Simulation summary

r²SCAN gives Fe2NaK3O8 in C2/c a shear modulus G of 21 GPa and an E of 52 GPa.
r²SCAN predicts that Ga2Ag2TeS3 in C2 has a shear modulus G of 18 GPa and an E of 50 GPa.
r²SCAN+rVV10 gives SnGe3Se8O24 in R-3 a shear modulus G of 40 GPa and an E of 99 GPa.
r²SCAN predicts that Mo4CdS8 in P63/mmc has a shear modulus G of 17 GPa and an E of 41 GPa.
r²SCAN+rVV10 predicts that CsLa4InTe4 in P2/m has a shear modulus G of 20 GPa and an E of 51 GPa.
r²SCAN gives TiCo2Si in Fm-3m a shear modulus G of 117 GPa and an E of 298 GPa.
r²SCAN+rVV10 gives TaAlCl8 in C2/m a shear modulus G of 5 GPa and an E of 14 GPa.
r²SCAN predicts that Sn2Ni4Sm in I4/mcm has a shear modulus G of 33 GPa and an E of 92 GPa.
r²SCAN predicts that BeIr2Fe in Fm-3m has a shear modulus G of 129 GPa and an E of 334 GPa.
r²SCAN predicts that Al3IrNb2 in P63/mmc has a shear modulus G of 108 GPa and an E of 271 GPa.
r²SCAN gives Mg3TeO6 in R3 a shear modulus G of 88 GPa and an E of 220 GPa.
r²SCAN+rVV10 gives Sc9Cu5Tl4S18 in P31m a shear modulus G of 24 GPa and an E of 60 GPa.
r²SCAN predicts that ZnTi2O in P63/mmc has a shear modulus G of 88.9 GPa and an E of 224 GPa.
r²SCAN predicts that NaY5W12O32 in P2/m has a shear modulus G of 63 GPa and an E of 165 GPa.
r²SCAN predicts that Hf24Os30Ga11 in I4/m has a shear modulus G of 129 GPa and an E of 327 GPa.
r²SCAN gives Rh3FeMn2 in P-3m1 a shear modulus G of 91 GPa and an E of 237 GPa.
r²SCAN+rVV10 gives CuCsSiS3 in P21/c a shear modulus G of 6 GPa and an E of 17 GPa.
r²SCAN+U gives Cr3Tl2O12 in P21/c a shear modulus G of 15 GPa and an E of 36 GPa.
r²SCAN predicts that GaPbLiF6 in P-31c has a shear modulus G of 26 GPa and an E of 69 GPa.
r²SCAN+rVV10 predicts that Al5In4TlF30 in P-1 has a shear modulus G of 38 GPa and an E of 88 GPa.
r²SCAN+rVV10 gives Sc3Rb4O6 in P-62m a shear modulus G of 14 GPa and an E of 36 GPa.
r²SCAN predicts that Sn3MgAg2Se4S4 in C2/m has a shear modulus G of 23 GPa and an E of 62 GPa.
r²SCAN+rVV10 predicts that Cu10Li12Te11 in P1 has a shear modulus G of 32 GPa and an E of 81 GPa.
r²SCAN+rVV10 predicts that Be3Se2S in Imm2 has a shear modulus G of 61 GPa and an E of 149 GPa.